{"formula": "HP3-SiS2", "case": "+0.75% strain applied along the [110] axis", "xc": "HSE06", "calculated band-gap energy [eV]": 4.24}
{"formula": "C54-TiSi2", "xc": "r2SCAN", "frequency of the lowest Γ-point optical mode (negative values denote imaginary frequencies) [cm-1]": 196.1}
{"formula": "ordered In0.4Ga0.4Al0.2P", "sg": "I-4m2", "xc": "r2SCAN", "mass density [g/cc]": 4.095, "mean nearest-neighbour (NN) spacing [Å]": 2.411, "unit cell dimension a [Å]": 3.976, "unit-cell parameter c [Å]": 28.27, "average of the 4 shortest interatomic distances from the P site [Å]": 2.441}
{"formula": "CdSiP2", "sg": "I-42d", "xc": "PBEsol", "calculated band-gap energy [eV]": 1.25, "measured": "band gap 2.2 eV (chalcopyrite, 298 K)"}
{"formula": "ZnO", "sg": "P63mc", "case": "-1% equibiaxial strain in (11-20)", "xc": "HSE06", "unit cell dimension a [Å]": 3.219, "unit-cell parameter c [Å]": 26.08, "mass density [g/cc]": 5.714, "mean nearest-neighbour (NN) spacing [Å]": 1.972, "shortest Zn nearest-neighbour distance [Å]": 1.969, "longest Zn–neighbour distance in the first coordination sphere [Å]": 1.975, "measured": "unstrained ZnO (wurtzite, P63mc): density 5.675 g/cm³ (298 K, X-ray)"}
{"formula": "ordered In0.5Ga0.5P0.5Sb0.5", "sg": "Cc", "xc": "HSE06", "average volume per atom [Å³/atom]": 27.0}
{"formula": "ZrSi2-type HfGe2", "case": "(001) biaxial strain, ε∥ = +1.5%, ε⊥ = 0", "xc": "r2SCAN+D3(BJ)-ATM", "electronic DOS in a window of about ±0.2 eV centered on the Fermi energy [states/eV per atom]": 0.276, "strain energy Es [meV per atom]": 6.519, "average of the two in-plane principal stresses (tension taken as positive) [GPa]": 3.825}
{"formula": "MoSi2-type AlAu2", "sg": "I4/mmm", "xc": "PBEsol+SOC", "electronic DOS in a window of about ±0.2 eV centered on the Fermi energy [states/eV per atom]": 0.243, "Fermi-surface average of vF [10⁵ m/s]": 11.03}
{"formula": "wurtzite SiC", "case": "applied [1-100]–[11-20] shear of +1.5%", "xc": "Tersoff (force field)", "strain energy Es [meV per atom]": 1.330, "τ_shear [GPa]": 2.750}
{"formula": "Si3C", "sg": "C2/m", "case": "-0.75% equibiaxial strain in (001)", "xc": "PBEsol", "longest Si–neighbour distance in the first coordination sphere [Å]": 2.585}
{"formula": "YCa2Se3", "sg": "C2/m", "xc": "r2SCAN", "unit cell dimension a [Å]": 7.158, "b-axis lattice constant [Å]": 12.46, "unit-cell parameter c [Å]": 4.128, "mass density [g/cc]": 4.483, "mean nearest-neighbour (NN) spacing [Å]": 2.912, "average bond length from Y to its 6 closest atoms [Å]": 2.908}
{"formula": "ordered Al0.75Ga0.25Se0.5S0.5", "sg": "Pm", "xc": "HSE06+D3", "maximum phonon frequency at Γ (simulation cell) [cm-1]": 481.6, "E_mix (ref. Ga2SeS and Al2SeS, both P2/m) [meV per atom]": -8.433}
{"formula": "ordered Hg0.5Zn0.5Se0.5S0.5", "sg": "Cc", "case": "-2.4% strain applied along the [010] axis", "xc": "r2SCAN", "strain energy Es [meV per atom]": 2.740, "uniaxial stress (tension positive) [GPa]": -1.504}
{"formula": "B3 BeS", "case": "+2% strain applied along the [001] axis", "xc": "HSE06+BSE", "lowest direct exciton binding energy [eV]": 0.340, "excitation energy of the lowest-lying bright excitonic state [eV]": 6.284, "n_BSE(589 nm)": 2.501}
{"formula": "Nb2Mo", "sg": "Cmcm", "xc": "PBEsol", "average volume per atom [Å³/atom]": 16.7}
{"formula": "Co2ZrGe2", "sg": "I4/mmm", "case": "+1.6% biaxial strain in the (110) plane, other dimensions held", "xc": "HSE06", "frequency of the lowest Γ-point optical mode (negative values denote imaginary frequencies) [cm-1]": 130.2}
{"formula": "In5CoLa", "sg": "P4/mmm", "xc": "MS1", "calculated band-gap energy [eV]": 0.00}
{"formula": "Be2SiCN4", "sg": "I212121", "xc": "PBEsol", "polycrystalline shear wave velocity [km s⁻¹]": 7.442, "Debye temperature ΘD from the average sound velocity [K]": 1255}
{"formula": "Zn3CdMg2Te6", "sg": "P3m1", "xc": "evGW0@r2SCAN", "calculated band-gap energy [eV]": 2.48}
{"formula": "LiNbO3-type ZnTiO3", "sg": "R3c", "case": "-4.5% uniaxial strain along [0001]", "xc": "r2SCAN+D3(BJ)-ATM", "frequency of the lowest Γ-point optical mode (negative values denote imaginary frequencies) [cm-1]": 129.6, "average electronic part of the relative permittivity": 5.698, "directionally averaged long-wavelength refractive index": 2.387, "optical birefringence (extraordinary minus ordinary)": -0.175}
{"formula": "Sr2Mg2HfScPd4", "sg": "C222", "xc": "PBEsol", "heat of formation [eV/atom]": -0.52}
{"formula": "AlNaSe2", "sg": "P-3m1", "xc": "LDA (VWN)", "hole eff. mass (directional harmonic avg.) [m₀]": 0.525}
{"formula": "ZnCuPd", "sg": "I4mm", "xc": "PET-OMAD-S (machine-learned potential)", "GH [GPa]": 40.97, "modulus of elasticity (Hill average) [GPa]": 112.8, "C11 [GPa]": 174.0, "C12 [GPa]": 139.5, "C13 [GPa]": 146.3, "C33 [GPa]": 159.6}
{"formula": "FeZr3O", "sg": "Pm-3m", "xc": "PET-OMat-S (machine-learned potential)", "remark": "not the ground state", "average volume per atom [Å³/atom]": 17.8}